Within r2SCAN+rVV10, potassium trichlorocuprate(I) (K₂CuCl₃) [Pnma, #62] is found to have an energy spacing of the two uppermost valence bands of 0.00 eV.

Within r2SCAN, F₆O₄STe₂ [P2₁2₁2₁, #19] is found to have an energy spacing of the two uppermost valence bands of 0.00 eV.